Simulation summary

| Crystal | Space group | Case | Method | Remark | Result |
|---|---|---|---|---|---|
| Mg7Bi2 | P-31m | on the lattice of In7Bi2 | DFT-HSE06 | doubtful | density of states within about 0.2 eV of the Fermi level 0.564 states/eV per atom |
| VCd3 | Pm-3m | uniaxial [110] strain of -1.5% | AM05 | not the ground state | density of states within about 0.2 eV of the Fermi level 1.025 states/eV per atom; mean Fermi velocity 2.910 10⁵ m/s; spin polarisation near the Fermi level 26.14 %; largest spin moment on one atom 2.438 μB; energy relative to the unstrained cell 1.115 meV/atom; uniaxial stress, positive in tension -1.279 GPa |
| LaYTi2O6 | P4/mmm | - | mBEEF | - | density of states within about 0.2 eV of the Fermi level 0.444 states/eV per atom |
| MnZr3O | Cmcm | - | r2SCAN+rVV10 | - | density of states within about 0.2 eV of the Fermi level 0.547 states/eV per atom |
| Mg2CdS2Te | P3m1 | - | SCAN | - | density of states within about 0.2 eV of the Fermi level 0.060 states/eV per atom |
| ordered Ta0.3Nb0.7 | C2/m | (010)-plane biaxial strain: +0.5% | DFT-r2SCAN | - | density of states within about 0.2 eV of the Fermi level 1.359 states/eV per atom; energy relative to the unstrained cell 0.563 meV/atom; mean in-plane stress, positive in tension 0.966 GPa |
| Hf2Si | I4/mcm | - | DFT (LDA) | - | density of states within about 0.2 eV of the Fermi level 0.417 states/eV per atom |
| Fe3PtPd2Ni2 | Amm2 | (010)-plane biaxial strain: +1% | DFT-r2SCAN | - | density of states within about 0.2 eV of the Fermi level 0.625 states/eV per atom; spin polarisation near the Fermi level -57.58 %; largest spin moment on one atom 3.267 μB |
| NpPd2Si2 | I4/mmm | - | DFT-PBEsol | not the ground state | density of states within about 0.2 eV of the Fermi level 1.830 states/eV per atom; spin polarisation near the Fermi level 61.77 %; shear modulus (Hill average) 53.40 GPa; Young's modulus (Hill average) 143.2 GPa; elastic constant C11 193.1 GPa; elastic constant C12 105.7 GPa |
| BaRhIrSn2 | P4/nmm | - | DFT-r2SCAN | doubtful: the k-mesh, or the interpolation on it, may be too coarse | density of states within about 0.2 eV of the Fermi level 0.617 states/eV per atom |
| NbWCr2 | Fm-3m | - | DFT (LDA) | - | density of states within about 0.2 eV of the Fermi level 0.624 states/eV per atom; mean Fermi velocity 5.114 10⁵ m/s |
| ordered FeS0.25Te0.75 | P4mm | - | r2SCAN+rVV10 | - | density of states within about 0.2 eV of the Fermi level 0.682 states/eV per atom; spin polarisation near the Fermi level -4.36 %; largest spin moment on one atom 2.965 μB |
| TiCu3Al | Cmcm | - | optB88-vdW | - | density of states within about 0.2 eV of the Fermi level 0.450 states/eV per atom |
| Cu2SiTe3 | Imm2 | 2 GPa | mBEEF | - | density of states within about 0.2 eV of the Fermi level 0.103 states/eV per atom |
| Pd2AuCuSn4 | P-3m1 | - | AM05 | - | density of states within about 0.2 eV of the Fermi level 0.347 states/eV per atom |
| SnPtTe4 | C2/m | - | DFT (LDA) | - | density of states within about 0.2 eV of the Fermi level 0.229 states/eV per atom |